## CuAg$_7$In$_{24}$As$_{16}$Se$_{16}$ (space group P-42m, no. 111)
HSEsol results
average volume per atom: 27.3 Å3/atom

## TeF$_6$ (space group R-3, no. 148)
DD-r2SCANH with spin-orbit coupling results
DD-r2SCANH minimum direct gap minus fundamental gap: 0.13 eV

## Na$_2$TaW$_5$N$_8$ (space group P3m1, no. 156)
r²SCAN results
total magnetic moment per atom: 0.00 μ_B/atom

## ordered Cs$_{0.5}$Na$_{0.5}$BaHgTeSeF (space group C2/m, no. 12), (010) facet
r²SCAN results
VBM depth below vacuum: 2.56 eV

## triclinic CuMgTeSe₃O₁₀ (space group P-1)
r2SCAN+U+rVV10 results
average volume per atom: 13.6 Å3/atom

## CuUVO$_6$ (space group P2$_1$/c, no. 14)
r²SCAN results
total magnetic moment per atom: 0.00 μ_B/atom

## Ca$_8$Ge$_{11}$OsO$_{32}$ (space group C2/m, no. 12)
r²SCAN results
calculated density: 4.94 g/cm^3
E$_{hull}$ (compound itself excluded from the hull): 28 meV atom⁻¹
cohesion energy: 5.35 eV atom⁻¹

## ordered In$_{0.4}$Ga$_{0.6}$Sb$_{0.6}$As$_{0.4}$ (space group Imm2, no. 44)
r2SCAN+rVV10 results
ΔE$_f$: -0.27 eV atom⁻¹

## Hf4SiN2 (space group Cmcm)
r²SCAN results
average volume per atom: 14.7 Å3/atom

## Cu21Mn3Si3O12(PO4)5 (space group P1)
r²SCAN results
calculated density: 5.09 g/cm^3
E$_{hull}$ (compound itself excluded from the hull): 137 meV atom⁻¹
cohesion energy: 4.75 eV atom⁻¹

## Na$_2$CaSi$_3$B$_3$ (space group P6$_3$/mcm, no. 193)
r²SCAN results
calculated density: 2.38 g/cm^3
E$_{hull}$ (compound itself excluded from the hull): 109 meV atom⁻¹
cohesion energy: 4.27 eV atom⁻¹
density of states at the Fermi energy: 0.16 per eV per atom

## ThSnSe$_3$ (space group Cmcm, no. 63)
r2SCAN+rVV10 results
calculated E$_{gap}$: 0.68 eV